With rev-vdW-DF2, we obtain for the dissociation step *Al(CH3)Cl2 → *AlCl2 + *CH3 on the (111) facet of Cu a d(Al–C) at the transition state for the bond being cleaved of 2.71 angstrom, a modulus of the imaginary harmonic frequency of the transition structure on a rigid slab of 96 cm⁻¹, a total net Bader charge of the adsorbed species in the TS geometry of 0.16 e and a ΔZPE‡ (forward) of -0.03 eV.